Computed values

β-Ta (space group P4_2/mnm, no. 136) / DFT (r2SCAN) (remark: metallic, and in good metals electrons carry most of the heat) / electronic thermal conductivity from the Wiedemann–Franz law at 300 K: 3.7 W/m·K / Pugh's ductility index (B/G): 3.12 / longitudinal speed of sound: 4.24 km s⁻¹ / transverse wave speed c_T: 2.01 km s⁻¹ / average sound speed v_avg: 2.26 km s⁻¹ / T_Debye: 255 K / minimum lattice thermal conductivity κ_min: 0.66 W/m·K [observed: Ta (Im-3m): longitudinal speed of sound = 4240 m/s, or 4.24 km/s (293 K), transverse speed of sound = 2.07 km/s (ultrasonic); Ta (phase not stated): Debye temperature = 240 K (low-temperature limit, approximate)]
rhombohedral GaCdSbS (space group R3m, no. 160) / hybrid DFT (HSE06) / calculated energy gap: 0.91 eV
trigonal Al2Au2MgLa (space group P-3m1, no. 164) / DFT (r2SCAN) / per-atom electron population of the occupied Al(3p) states: 2.7 / occupied Al 3p band center relative to the Fermi level: -2.84 eV
MoRhPt (space group Imm2) / DFT (r2SCAN) / resistivity–mean free path product along the worst axis: 17.4 ×10⁻¹⁶ Ω m²
tetragonal In3Rh4Ta (space group P4/mmm, no. 123) / DFT (r2SCAN) / shear modulus: 64.1 GPa / Young's modulus: 171 GPa / Poisson's ratio ν: 0.33 / density: 11.9 g/cm3 / bulk modulus −V(∂P/∂V): 170 GPa / universal anisotropy factor A_U: 0.44
La2Cu2SnSi (space group P-6m2) / DFT (r2SCAN) / B_0: 78 GPa
rhombohedral MgCaTe2 (space group R-3m, no. 166) / r2SCAN+rVV10 / shear modulus: 28.4 GPa / Young's modulus: 70.7 GPa / Poisson's ratio ν: 0.25 / density: 4.59 g/cm3 / bulk modulus −V(∂P/∂V): 46.3 GPa / universal anisotropy factor A_U: 0.07
rhombohedral Th2H2TeSe2 (space group R-3m, no. 166) / r2SCAN+rVV10 / volume: 23.1 Å³/atom